bare Ir(111), band of the rock of CH3 bonded to N (mixed with the antisymmetric deformation of CH3 bonded to N; the highest in wavenumber of 4 such; 3 modes per cell) at the reacting site after the step Hf(NMe2)4 → Hf(NMe2)3* + NMe2*, 1.0 nm² cell
functional: rev-vdW-DF2
remark: such values missed their lab check in r2SCAN+rVV10; the product may have lower forms
harmonic wavenumber (intensity-weighted mean): 1229 cm-1

diffusion of the pair of substitutional Al and a vacancy on Si sites along the (113) twin boundary in C54 TiSi2, taking a as the shortest and c as the longest cell axis
functional: r2SCAN
remark: not checked against measurements; may depend on the cell's width
migration barrier (along [1-10]): 1.13 eV
migration barrier (in the plane, perpendicular to [1-10]): 2.16 eV
migration barrier in the easiest direction minus the bulk's: 0.37 eV
migration barrier in the easiest direction minus the bulk's, plus the segregation energy: -2.01 eV

amorphous Al$_2$O$_3$ with 7.2 OH groups/nm², O atom (bonded to C and Hf; O-C 1.43 Å, O-Hf 1.97 Å; one of 2 alike) of intact adsorbed Hf(OtBu)4, θ = 0.45 nm⁻²
functional: HSE06 ΔSCF on r2SCAN+rVV10 geometries
remark: not checked against measurements; one small patch, and a learned potential made the glass; the surface is metastable, as it has a lower form; partly dissociated, with a bond stretched by over 18%; a bond of the surface opens
core-level O 1s binding-energy shift (relative to O bonded to C and Hf in gaseous Hf(OtBu)4): -0.81 eV

amorphous-phase SnO$_2$, reaction Sn-O + NH3 → Sn-NH2 + H-O of one molecule with one Sn-O bond, one scissile bond of 2.01 Å selected for a low-lying transition state, with 6 O around the target Sn and 3 Sn around the leaving O, whose other bonds are at 132° and 138° to it
functional: PBE0-D3(BJ) on r2SCAN+rVV10 geometries
remark: barely checked against measurements; a learned potential made the glass; other bonds change too; probably about 0.2 eV too low, to judge by coupled cluster on molecules; the search is unsure in glasses with a metal; includes the molecule's move from another atom, where it may react more easily; the attacked bond doesn't fully break
activation barrier (from the molecule's lowest state beside the bond): 0.48 eV